{"formula": "Ba3 Cr1 O6", "sg": "Cmc21", "xc": "GLLB-SC", "computed GLLB-SC band gap [eV]": 1.26}
{"formula": "Mo1 Se8 W3", "sg": "P-6m2", "case": "vanadium-on-molybdenum substitution", "xc": "a hydrogen-like model (on r2SCAN+rVV10's band mass)", "remark": "a hydrogen-like estimate", "acceptor ionization energy [eV]": 0.10, "depth of the defect's deepest level from the nearer band edge [eV]": 0.10}
{"formula": "Al1 Hf2", "sg": "I4/mcm", "case": "(112) slab", "xc": "r2SCAN meta-GGA", "WF [eV]": 3.8}
{"formula": "Bi2 Cu1 O4", "sg": "P4/ncc", "xc": "r2SCAN+rVV10", "net magnetization [μB per atom]": 0.0}
{"formula": "Sr2YTaO6", "sg": "I4/m", "xc": "r2SCAN meta-GGA", "net magnetization [μB per atom]": 0.0}
{"formula": "Bi2 O6 S1", "sg": "C2/c", "xc": "r2SCAN+rVV10", "atomic volume [Å³/atom]": 13}
{"formula": "CaSeO3", "sg": "P21/c", "xc": "r2SCAN+rVV10", "atomic volume [Å³/atom]": 14}
{"formula": "Fe53Au", "sg": "R32", "xc": "r2SCAN meta-GGA", "theoretical density [g/cm^3]": 7.89, "E_compound − E_competing phases [meV per atom]": 142, "cohesive energy per atom [eV per atom]": 4.50, "Fermi-level density of states [per eV per atom]": 0.68}